Simulation summary

YAG (Y3Al5O12) [Ia-3d], B on Al's site, on the 24d site with 4 O neighbours at a mean 1.77 Å, in the growth that favours it most, with chemical potentials relative to the elements of -5.15 eV for B and -6.62 eV for Al by r2SCAN with HSE06 band edges + a polaron self-interaction correction (remark: not checked against measurements) -> formation energy with Fermi level at valence band top (charge +1) -0.47 eV